First-principles data

monoclinic Sn2Cu9Mg (space group No. 12), neutral Cu_Sn center, 36-atom cell / DFT-r2SCAN / average outward movement of the atoms coordinating the defect site -0.078 Å / largest displacement magnitude among host-lattice atoms 0.326 Å
orthorhombic AlRu2La2 (space group No. 71), neutral V_Al center, 35-atom cell / DFT-r2SCAN / average outward movement of the atoms coordinating the defect site 0.221 Å / largest displacement magnitude among host-lattice atoms 0.324 Å
orthorhombic Zn4Cd4Se7Te (space group No. 25), neutral V_Zn center (site 1 of 4), 32-atom cell / DFT-r2SCAN / average outward movement of the atoms coordinating the defect site -0.060 Å / largest displacement magnitude among host-lattice atoms 0.153 Å
tetragonal Zn2Rh4TiMg (space group No. 123), neutral Rh_Mg center, 32-atom cell / DFT-r2SCAN / average outward movement of the atoms coordinating the defect site -0.017 Å / largest displacement magnitude among host-lattice atoms 0.018 Å
CuSnAsS4 (space group Imma), neutral Sn vacancy, 28-atom cell / DFT-r2SCAN / average outward movement of the atoms coordinating the defect site -0.082 Å / largest displacement magnitude among host-lattice atoms 0.923 Å
TiNiSi-type NiMnGe, neutral Ge_Mn center, 24-atom cell / DFT-r2SCAN / average outward movement of the atoms coordinating the defect site 0.024 Å / largest displacement magnitude among host-lattice atoms 0.109 Å
Nb4WSe10 (space group Cm), neutral Se vacancy (site 6 of 10), 45-atom cell / r2SCAN+rVV10 / average outward movement of the atoms coordinating the defect site 0.262 Å / largest displacement magnitude among host-lattice atoms 0.587 Å
orthorhombic Ga5NP2As2 (space group No. 44), neutral V_P center, 30-atom cell / DFT-r2SCAN / average outward movement of the atoms coordinating the defect site -0.139 Å / largest displacement magnitude among host-lattice atoms 0.581 Å